Computed values

Within RPBE//rev-vdW-DF2, N₂O adsorbed on Ru(0001) precovered with 2.9 tmm per nm² (1.02 nm² cell, tmm: trimethylenemethane) (remark: the same calculation in rev-vdW-DF2 missed its lab check on clean surfaces) is found to have an adsorption energy (negative if bound) of 0.49 eV.
Co(CH₂CHCH₂)(CO)₃ adsorbed on (100)-oriented, Co/Si-terminated CoSi after prior adsorption of 2.6 N(CH₃)₂ per nm² (1.56 nm² cell) was studied in r2SCAN+rVV10//rev-vdW-DF2 (remark: the same calculation in rev-vdW-DF2 missed its lab check on clean surfaces; an adsorbed state may be short-lived; the slab's lower magnetic state isn't used), where its adsorption energy (negative if bound) equals -1.96 eV.
Within rev-vdW-DF2, SiH(CH3)3 adsorbed on Mo(110) precovered with 2.9 (CH3)3CN per nm² (1.75 nm² cell) (remark: this method missed its lab check on clean surfaces) is found to have an adsorption energy (negative if bound) of -0.38 eV.
Rh(EtCp)(cod) adsorbed on Rh(211) precovered with 7.9 O per nm² (1.78 nm² cell, cod: 1,5-cyclooctadiene) was studied in RPBE//rev-vdW-DF2 (remark: the same calculation in rev-vdW-DF2 missed its lab check on clean surfaces), where its adsorption energy (negative if bound) equals 0.20 eV.
Within r2SCAN+rVV10, Ti(0001) with adsorbed CO₂ and no other surface species or termination layer (coverage 0.84 per nm², intact) (remark: this method missed its lab check; the slab's magnetism is unchecked; the slab's magnetism is probably much exaggerated) is found to have an adsorption energy (negative if bound) of -3.72 eV.
Within HSE06-D3//r2SCAN+rVV10, ZnEt2 adsorbed on bare anatase TiO2(001) (coverage 0.78 per nm², intact) (remark: not checked against measurements; the real surface's reconstruction is left out; the surface is metastable, as it has a lower form; at best metastable, as a reacted form is lower in r2SCAN+rVV10; a bond of the surface opens) is found to have an adsorption energy (negative if bound) of -1.76 eV.
SiH3CH3 adsorbed on Si-terminated MnP-type RhSi(011) (axes b < a < c) precovered with 8.8 CH3 per nm² (1.58 nm² cell) was studied in r2SCAN+rVV10//rev-vdW-DF2 (remark: the same calculation in rev-vdW-DF2 missed its lab check on clean surfaces; the layer rearranges into a lower form than its reference; the search may have missed a lower arrangement of the layer), where its adsorption energy (negative if bound) equals -0.25 eV.
W(CH₃)₆ at Si-terminated WSi₂(112) (tetragonal polymorph) precovered by 3.2 N(CH₃)₂ per nm² (1.24 nm² cell) was studied in optB88-vdW//rev-vdW-DF2 (remark: the same calculation in rev-vdW-DF2 missed its lab check on clean surfaces), where its adsorption energy (negative if bound) equals -0.83 eV and its change in adsorption energy from the clean surface (positive if weaker) equals -0.09 eV.
Within RPBE//rev-vdW-DF2, Al(C₂H₅)₃/D0_23-ZrAl₃(110) (Al-terminated) (remark: the same calculation in rev-vdW-DF2 missed its lab check; some starts fell apart, so it may be short-lived) is found to have an adsorption energy (negative if bound) of -0.04 eV and a formation energy (against Al(s), CH4(g) and H2(g)) of 4.92 eV.
Within rev-vdW-DF2, Ni(dmap)2 adsorbed on Al/Ni-terminated NiAl(110) precovered with 11.0 H per nm² (1.64 nm² cell, dmap: 1-dimethylamino-2-propoxide) (remark: this method missed its lab check on clean surfaces) is found to have an adsorption energy (negative if bound) of -1.96 eV and a change in adsorption energy from the clean surface (positive if weaker) of 0.07 eV.
Si(OEt)4 adsorbed on hydroxylated wurtzite ZnO(0001), with 5.6 bridging OH per nm² (coverage 0.92 per nm², intact) was studied in HSE06-D3//r2SCAN+rVV10 (remark: not checked against measurements; the slab has an unscreened polarization field; a bond of the surface opens), where its adsorption energy (negative if bound) equals -2.19 eV.
Within RPBE-D3//r2SCAN+rVV10, BF₃ on the bare In₀.₅Ga₀.₅As(110) surface (coverage 0.69 per nm², intact) (remark: the same calculation in r2SCAN+rVV10 missed its lab check; the alloy is an ordered stand-in) is found to have an adsorption energy (negative if bound) of -0.38 eV.
Within r2SCAN+rVV10//rev-vdW-DF2, adsorbed Si₃H₈ on the silicon-terminated (110) surface of Mo₃Si already bearing 3.0 CO per square nanometer (1.35 nm² cell) (remark: the same calculation in rev-vdW-DF2 missed its lab check on clean surfaces; it may split as it lands) is found to have an adsorption energy (negative if bound) of -2.26 eV and a change in adsorption energy from the clean surface (positive if weaker) of -0.01 eV.
chd adsorbed on Si/Ti-terminated Ti5Si3(0001) (chd: 1,3-cyclohexadiene) was studied in optB88-vdW//rev-vdW-DF2 (remark: the same calculation in rev-vdW-DF2 missed its lab check; the program warned about an electronic state), where its adsorption energy (negative if bound) equals -2.43 eV and its formation energy (against CH4(g) and H2(g)) equals 4.07 eV.
WF₆ adsorbed on As-S dimer-terminated GaAs(100)-(2×2) (coverage 0.78 per nm², intact) was studied in RPBE-D3//r2SCAN+rVV10 (remark: not checked against measurements; the gap nearly closes, so it's sensitive to the cell and method), where its adsorption energy (negative if bound) equals -0.42 eV.
IrCl3 adsorbed on Si-terminated IrSi(011) (axes b < a < c) precovered with 8.3 I per nm² (1.57 nm² cell) was studied in RPBE//rev-vdW-DF2 (remark: the same calculation in rev-vdW-DF2 missed its lab check on clean surfaces; the layer rearranges into a higher form than its reference, and a lower one may exist; it may split as it lands), where its adsorption energy (negative if bound) equals -0.12 eV.
Within r2SCAN+rVV10, CF₂ adsorbed on clean tetragonal W₂N(001) (β-Mo₂N type) (coverage 0.68 per nm², intact) (remark: this method missed its lab check; the surface is metastable, as it has a lower form; at best metastable, as a reacted form is lower in r2SCAN+rVV10) is found to have an adsorption energy (negative if bound) of -3.09 eV.
Within r2SCAN+rVV10//rev-vdW-DF2, Si2H6 adsorbed on Si-terminated tetragonal MoSi2(112) precovered with 9.7 CO per nm² (1.24 nm² cell) (remark: the same calculation in rev-vdW-DF2 missed its lab check on clean surfaces; the surface itself rearranges; the layer has a lower arrangement that the search missed; may include a further rebuilding of the surface) is found to have an adsorption energy (negative if bound) of -0.35 eV and a change in adsorption energy from the clean surface (positive if weaker) of 0.03 eV.
Within HSE06-D3//r2SCAN+rVV10, SiH2(NEt2)2 adsorbed on bare β-Si3N4(0001) (coverage 0.67 per nm², intact) (remark: not checked against measurements; partly dissociated, with a bond stretched by over 18%; the surface is metastable, as it has a lower form; at best metastable, as a reacted form is lower in r2SCAN+rVV10) is found to have an adsorption energy (negative if bound) of -5.03 eV.
Within rev-vdW-DF2//r2SCAN+rVV10, Ti(NMe2)4 adsorbed on GaN(0001), with OH on three in four of the top Ga atoms and H2O on the rest (coverage 0.95 per nm², intact) (remark: not checked against measurements; the slab has an unscreened polarization field; the surface is metastable, as it has a lower form; at best metastable, as a reacted form is lower in r2SCAN+rVV10) is found to have an adsorption energy (negative if bound) of -0.64 eV.
Ti(C₆H₆)₂ on the Si/Ti-terminated C54 TiSi₂(131) surface (a < b < c setting) was studied in optB88-vdW//rev-vdW-DF2 (remark: the same calculation in rev-vdW-DF2 missed its lab check), where its adsorption energy (negative if bound) equals -1.49 eV and its formation energy (against Ti(s), CH4(g) and H2(g)) equals 11.02 eV.
Ag(111) with adsorbed NH₂ and no other surface species or termination layer (coverage 0.87 per nm², intact) was studied in vdW-DF2 (remark: the same calculation in r2SCAN+rVV10 missed its lab check), where its adsorption energy (negative if bound) equals -1.63 eV.
Within r2SCAN+rVV10//rev-vdW-DF2, atomic I adsorbed on Si-terminated CoSi2(111) precovered with 1.3 iPr-amd per nm² (1.49 nm² cell, iPr-amd: N,N'-diisopropylacetamidinate) (remark: the same calculation in rev-vdW-DF2 missed its lab check on clean surfaces) is found to have an adsorption energy (negative if bound) of -2.72 eV.
Within RPBE//rev-vdW-DF2, Co(CO)₄ adsorbed on (110)-oriented, Al/Co-terminated CoAl after prior adsorption of 4.4 CO per nm² (0.91 nm² cell) (remark: the same calculation in rev-vdW-DF2 missed its lab check on clean surfaces; an adsorbed state may be short-lived; it may split as it lands) is found to have an adsorption energy (negative if bound) of -1.53 eV and a change in adsorption energy from the clean surface (positive if weaker) of 0.88 eV.
Within vdW-DF2, aniline adsorbed on Pt(111), with a quarter layer of O in fcc hollows (2×2) (coverage 0.94 per nm², intact) (remark: not checked against measurements; a bond of the surface opens) is found to have an adsorption energy (negative if bound) of 0.24 eV.
Within r2SCAN+rVV10//rev-vdW-DF2, Ir(MeCp)(chd) adsorbed on Ir(211) precovered with 5.5 H per nm² (1.82 nm² cell, chd: 1,3-cyclohexadiene) (remark: the same calculation in rev-vdW-DF2 missed its lab check on clean surfaces; an adsorbate's ring lies on the surface, and has nearly left its metal) is found to have an adsorption energy (negative if bound) of -4.19 eV.
Al(N(CH3)2)2(hfac) adsorbed on Al/Cu-terminated η2-CuAl(001) (axes b < c < a) (hfac: hexafluoroacetylacetonate) was studied in optB88-vdW//rev-vdW-DF2 (remark: the same calculation in rev-vdW-DF2 missed its lab check), where its adsorption energy (negative if bound) equals -4.11 eV and its formation energy (against Al(s), CH4(g), NH3(g), H2O(g), HF(g) and H2(g)) equals 6.49 eV.
Within rev-vdW-DF2, SiCl₃OCH₃ on the Si-terminated ZrSi₂(021) surface (axes c < a < b) (remark: this method missed its lab check; an adsorbed state has a lower form, perhaps behind a barrier) is found to have an adsorption energy (negative if bound) of -0.45 eV and a formation energy (against CH4(g), H2O(g), SiH4(g), HCl(g) and H2(g)) of -2.65 eV.
Within rev-vdW-DF2//r2SCAN+rVV10, acetic acid adsorbed on bare α-Al2O3(1-102) (coverage 0.82 per nm², intact) (remark: at best metastable, as a reacted form is lower in r2SCAN+rVV10) is found to have an adsorption energy (negative if bound) of -1.79 eV.
pyridine adsorbed on AlN(0001), with OH on three in four of the top Al atoms and H2O on the rest (coverage 1.00 per nm², intact) was studied in HSE06-D3//r2SCAN+rVV10 (remark: not checked against measurements; the slab has an unscreened polarization field; the surface is metastable, as it has a lower form), where its adsorption energy (negative if bound) equals -0.61 eV.
SiH₃Cl on Ni/Si-terminated NiSi(111) at an EtCp precoverage of 1.9 per nm² (1.54 nm² cell) was studied in rev-vdW-DF2 (remark: this method missed its lab check on clean surfaces; an adsorbed state may be short-lived), where its adsorption energy (negative if bound) equals -0.57 eV.
Within r2SCAN+rVV10, WCl₅/Si(111):CH₃, with each top-layer Si bonded to a single CH₃ (coverage 0.87 per nm², intact) (remark: not checked against measurements; the gap nearly closes, so it's sensitive to the cell and method) is found to have an adsorption energy (negative if bound) of -0.59 eV.